Calculated properties

When AlN:Mg,Zr (8.33 and 8.33 cat%, respectively), layered hexagonal structure with the layers fixed flat (epitaxially strained to the (0001) plane of the wurtzite phase at +2% biaxial strain, single Al40Mg4Zr4N48 SQS) is calculated with r2SCAN (remark: not checked against measurements), the lattice constant a is 3.242 Å and the lattice constant c is 4.398 Å. We ran LDA on HfO2 (polar orthorhombic, No. 29) doped with Ga and V on 9.38% and 9.38% of the cation sites respectively (fully relaxed Hf26Ga3V3O64 supercell, one special quasi-random structure) (remark: not checked against measurements) and found that its lattice constant a is 5.190 Å, its lattice constant b is 4.929 Å and its lattice constant c is 4.965 Å. We ran PBEsol on a superlattice of alternating (110) layers of perovskite SrTiO3 and CaTiO3 (3 and 1 cation planes in turn, stress-free, space group Pnc2, pseudocubic axes a ≤ b) (remark: not checked against measurements) and found that its a is 3.861 Å, its lattice parameter b is 3.861 Å, its lattice parameter c is 3.905 Å, its volume per formula unit is 58.23 Å3 and its avg. ∠M–X–M (X = anion linking MX₆ octahedra) is 164.2 °. We ran LDA on Mg-Ge codoped zincblende AlN with 8.33% and 8.33% of the cations replaced, respectively (fully relaxed Al40Mg4Ge4N48 supercell, one special quasi-random structure) (remark: not checked against measurements) and found that its lattice constant a is 4.371 Å. We ran PBEsol on layered hexagonal AlN, held flat, with Zr substituted on 6.25% of cation sites and 2.08% of cation sites left vacant for charge compensation (epitaxially strained to the (0001) plane of the wurtzite phase at -1% biaxial strain, single Al44Zr3N48 SQS) (remark: not checked against measurements) and found that its lattice constant a is 3.126 Å and its lattice constant c is 4.492 Å. When AlN:In,Gd (4.17 and 4.17 cat%, respectively), layered hexagonal structure with the layers fixed flat (fully relaxed Al44In2Gd2N48 supercell, one special quasi-random structure) is calculated with r2SCAN (remark: not checked against measurements), the lattice constant a is 3.342 Å and the lattice constant c is 4.255 Å. When Al-doped polar orthorhombic ZrO2 (Pca2₁) with Al on 12.5% of cation sites and charge-compensating vacancies on 3.12% of O sites (film orientation (111), +2% biaxial strain, Zr28Al4O62 simulation cell, one quasi-random structure) is calculated with PBEsol (remark: not checked against measurements; the polar phase is strongly distorted), the lattice constant a is 5.245 Å, the lattice constant b is 5.036 Å and the lattice constant c is 5.098 Å. We ran PBEsol on Zr-doped zinc-blende Zn0.67Mg0.33O (4.17% of cation sites) with 4.17% compensating cation vacancies (fully relaxed Zn28Mg16Zr2O48 supercell, one special quasi-random structure) (remark: not checked against measurements) and found that its lattice constant a is 4.554 Å. When zinc blende Zn0.67Mg0.33O with Li on 4.17% of the cation sites and compensating vacancies on 2.08% of the O sites (stress-free, one quasi-random Zn30Mg16Li2O47 cell) is calculated with r2SCAN (remark: not checked against measurements), the lattice constant a is 4.558 Å. We ran r2SCAN on ZrO2 (polar orthorhombic, No. 29) doped with Zn and Mo on 6.25% and 6.25% of the cation sites respectively (fully relaxed Zr28Zn2Mo2O64 supercell, one special quasi-random structure) (remark: not checked against measurements) and found that its lattice constant a is 5.291 Å, its lattice constant b is 5.050 Å and its lattice constant c is 5.086 Å. We ran LDA on perovskite BaZrO3 with 1 Ga for Zr and 1 Nb for Zr in 8 formula units (lowest arrangement found, stress-free, space group C2/m, pseudocubic axes a ≤ b ≤ c) (remark: not checked against measurements) and found that its a is 4.105 Å, its lattice parameter b is 4.105 Å, its lattice parameter c is 4.119 Å, its volume per formula unit is 69.41 Å3, its avg. ∠M–X–M (X = anion linking MX₆ octahedra) is 172.6 ° and its largest deviation of α, β or γ from 90° is 0.1 °. We ran r2SCAN+rVV10 on zinc blende GaN with Li on 8.33% of the cation sites and Hf on 16.7% of the cation sites (stress-free, one quasi-random Ga36Hf8Li4N48 cell) (remark: not checked against measurements) and found that its lattice constant a is 4.571 Å. When layered hexagonal BeO doped with 8.33 cat% Zn, held flat (fully relaxed Be44Zn4O48 supercell, one special quasi-random structure) is calculated with PBEsol (remark: not checked against measurements), the lattice constant a is 2.752 Å and the lattice constant c is 4.999 Å. When BaZrO3 (perovskite, 8 f.u.) with 1 Sc-for-Zr and 1 Ta-for-Zr substitutions (minimum-energy configuration among those sampled, fully optimized, P2/m symmetry, a ≤ b ≤ c in pseudocubic notation) is calculated with LDA (remark: not checked against measurements; its symmetry isn't settled), the a is 4.118 Å, the lattice parameter b is 4.125 Å, the lattice parameter c is 4.138 Å, the volume per formula unit is 70.29 Å3 and the avg. ∠M–X–M (X = anion linking MX₆ octahedra) is 173.5 °. When manganese-doped wurtzite ZnO (4.17% of cation sites) (fully relaxed Zn46Mn2O48 supercell, one special quasi-random structure) is calculated with PBEsol (remark: not checked against measurements), the lattice constant a is 3.233 Å and the lattice constant c is 5.222 Å. When rock-salt (B1) MgO in which 2 Mg are replaced by Zr and 2 Mg are removed, per 16 formula units (minimum-energy configuration among those sampled, fully optimized, C2/m symmetry, a ≤ b ≤ c in pseudocubic notation) is calculated with LDA (remark: not checked against measurements), the a is 4.132 Å, the lattice parameter b is 4.256 Å, the lattice parameter c is 4.256 Å, the volume per formula unit is 18.71 Å3 and the largest deviation of α, β or γ from 90° is 0.5 °. When rock salt AlN with C on 2.08% of the anion sites and O on 2.08% of the anion sites (fully relaxed Al48CN46O supercell) is calculated with LDA (remark: not checked against measurements), the lattice constant a is 4.016 Å. We ran LDA on perovskite-type SrHfO3 in which 1 Sr are replaced by Bi and 1 Sr by K, per 8 formula units (min-energy config. found, stress = 0, SG Pm, axes a_pc ≤ b_pc ≤ c_pc) (remark: not checked against measurements) and found that its a is 4.027 Å, its lattice parameter b is 4.037 Å, its lattice parameter c is 4.044 Å, its volume per formula unit is 65.74 Å3, its avg. ∠M–X–M (X = anion linking MX₆ octahedra) is 155.3 ° and its largest deviation of α, β or γ from 90° is 0.6 °. We ran PBEsol on GaN:Ca,Si (8.33 and 8.33 cat%, respectively), layered hexagonal structure with the layers fixed flat (epitaxially strained to the (0001) plane of the wurtzite phase at -2% biaxial strain, single Ga40Ca4Si4N48 SQS) (remark: not checked against measurements) and found that its lattice constant a is 3.142 Å and its lattice constant c is 5.589 Å. When Ho-doped polar orthorhombic HfO2 (Pca2₁) with Ho on 6.25% of cation sites and charge-compensating vacancies on 1.56% of O sites (fully relaxed Hf30Ho2O63 supercell, one special quasi-random structure) is calculated with PBEsol (remark: not checked against measurements), the lattice constant a is 5.242 Å, the lattice constant b is 5.033 Å and the lattice constant c is 5.070 Å. We ran PBEsol on Nb-doped KTaO3 perovskite (4 Nb replacing Ta per 8 f.u.) (disorder modeled by one SQS, zero external stress, Cc space group, a ≤ b ≤ c in pseudocubic notation) (remark: not checked against measurements) and found that its a is 3.993 Å, its lattice parameter b is 3.995 Å, its lattice parameter c is 3.995 Å, its volume per formula unit is 63.71 Å3 and its avg. ∠M–X–M (X = anion linking MX₆ octahedra) is 174.9 °. When titanium dioxide (space group No. 141) (anatase structure) is calculated with r2SCAN, the a is 3.777 Å and the lattice parameter c is 9.583 Å. When rock-salt ZnO with 12.5% Sc substitution and 6.25% compensating cation vacancies (both per cation site) (fully relaxed Zn39Sc6O48 supercell, one special quasi-random structure) is calculated with PBEsol, the lattice constant a is 4.285 Å. When Ce-doped BaTiO3 perovskite (1 Ce replacing Ti per 8 f.u.) (unstressed R3m structure, pseudo-cubic axes ordered a ≤ b ≤ c) is calculated with r2SCAN+rVV10 (remark: not checked against measurements), the a is 4.073 Å, the lattice parameter b is 4.073 Å, the lattice parameter c is 4.073 Å, the volume per formula unit is 67.58 Å3, the avg. ∠M–X–M (X = anion linking MX₆ octahedra) is 170.8 ° and the largest deviation of α, β or γ from 90° is 0.2 °.